Calculated properties

Ga-Zn-O in the amorphous phase (Ga:Zn at. ratio 1:5), Zn atom (bonded to 4 O; 3.61 Å from the defect) (the higher in shift of 2 such) at an O vacancy holding one H (charge -1; as H on metal; the missing O was bonded to 4 Zn; nearest metals Zn at 1.9 Å, Zn at 2.0 Å, Zn at 2.1 Å, Zn at 2.2 Å and Zn at 3.4 Å)
functional: r2SCAN meta-GGA
remark: not checked against measurements; a learned potential made the glass; it may ionize in a larger cell; metals trap two of the electrons, and in HSE06 such forms are almost never as stable as charge +1; without the cell's charged background, about 0.2 eV higher per unit of positive charge; with the core hole its sign may differ
Zn 1s XPS binding energy shift (initial-state approximation) referenced to the mean of all Zn sites in the defect-free film: -0.01 eV
initial-state Zn 1s core-level shift (CLS) from the same atom's binding energy in the pristine structure: -0.07 eV

In-Zn-O in the amorphous phase (In:Zn at. ratio 1:2), Zn atom (with a share of the trapped electrons; neighbours O at 1.94, 1.97 and 2.12 Å; nearest metal In at 2.64 Å; 4.17 Å from the defect) at interstitial H (charge -1; as a hydroxyl; nearest metals Zn at 2.2 Å, Zn at 2.4 Å, Zn at 2.5 Å, In at 2.7 Å and In at 2.7 Å)
functional: r2SCAN meta-GGA
remark: not checked against measurements; a learned potential made the glass; metals trap two of the electrons, and in HSE06 such forms are almost never as stable as charge +1; includes a lasting rearrangement of the glass; without the cell's charged background, about 0.2 eV higher per unit of positive charge; with the core hole its sign may differ
Zn 1s XPS binding energy shift (initial-state approximation) referenced to the mean of all Zn sites in the defect-free film: 1.01 eV
initial-state Zn 1s core-level shift (CLS) from the same atom's binding energy in the pristine structure: 1.06 eV